r²SCAN+rVV10//rev-vdW-DF2 run on SiH2I2 adsorbed at 5.7 Cl nm⁻² precoverage on the Ni-terminated δ-Ni2Si(100) surface (axes b<a<c), 1.05 nm² cell (remark: the same calculation in rev-vdW-DF2 missed its lab check on clean surfaces; an adsorbed state may be short-lived; it may split as it lands; an adsorbate has partly split) finished: shift in adsorption energy vs. the clean surface (positive if weaker) = 1.20 eV
DD-PBE0 on HSE06 geometries run on sapphire (Al2O3), nearest-neighbor Y_Al–Ca_Al pair, charge 0, spin 1/2, about C1 symmetry, nucleus: Al with 6 O at 1.85 to 1.98 Å, 1.87 Å from the atom with the most spin finished: quadrupole coupling constant CQ(²⁷Al) = -1.89 MHz, Voronoi spin population of the atom = -0.007 electrons
PBEsol on r²SCAN geometries run on NbN in P-6m2, La on Nb's site (remark: not checked against measurements) finished: heat of solution of lanthanum (references: bulk La and bulk Nb) = 3.87 eV
HSE06 run on rutile (TiO2), nearest-neighbor Mg_Ti–Al_Ti pair, charge 0, spin 1/2, about C1 symmetry, nucleus: O with 1 O at 1.33 Å, 1 Al at 1.94 Å, 1 Mg at 2.29 Å and 1 Ti at 2.63 Å, 1.33 Å from the atom with the most spin (remark: a lower, rearranged state exists) finished: isotropic hyperfine interaction with the oxygen-17 nucleus = -40.4 MHz, ¹⁷O anisotropic hfi parameter (A∥ − a)/2 = -78.0 MHz, Voronoi spin population of the atom = 0.431 electrons, PAW-sphere s spin population of the atom = 0.008 electrons, net p-electron spin within the atom's projector augmented-wave sphere = 0.362 electrons